First-principles data

Task: estimate the r²SCAN+rVV10 result for a C atom (in C9H23HfN2O; bonded to 3 H and N; 3.0 Å above the adsorbate-free surface's top heavy atom) of the adsorbed product of the step O-Hf(NEtMe)3* + iPrOH → O-Hf(NEtMe)2(OiPr)* + HNEtMe (earlier: Hf(NEtMe)4 binds at O-H and loses NEtMe as HNEtMe) on SiO2(101) (α-cristobalite, single SiOH: 4.9 nm⁻²) (at a coverage of 0.61/nm²) (remark: the product may have lower forms).
Answer: smallest bonded C–H distance 1.09 angstrom, d_max(C–H) 1.10 angstrom and bond distance R(C–N) 1.45 angstrom